{"compound": "MoH2Cp2 adsorbed on Mo(321) precovered with 1.8 (Cp) per nm²", "system": "1.67 nm² cell", "method": "RPBE//rev-vdW-DF2", "remark": "the same calculation in rev-vdW-DF2 missed its lab check on clean surfaces; an adsorbate's ring lies on the surface, and has nearly left its metal; an adsorbed state may be short-lived; it may split as it lands", "energy of adsorption (negative = exothermic) [eV]": -0.28, "ΔE_ads relative to the clean surface (positive = weaker adsorption) [eV]": 1.93}
{"compound": "Rh(EtCp)(CO)2 adsorbed on Rh(111) precovered with 10.2 H per nm²", "system": "1.57 nm² cell", "method": "rev-vdW-DF2", "remark": "this method missed its lab check on clean surfaces", "energy of adsorption (negative = exothermic) [eV]": -3.11}
{"compound": "C2H4(ads) on Ir(100)", "method": "rev-vdW-DF2", "remark": "this method missed its lab check", "energy of adsorption (negative = exothermic) [eV]": -1.68, "formation energy referenced to gas-phase CH4 and H2 [eV]": 0.67}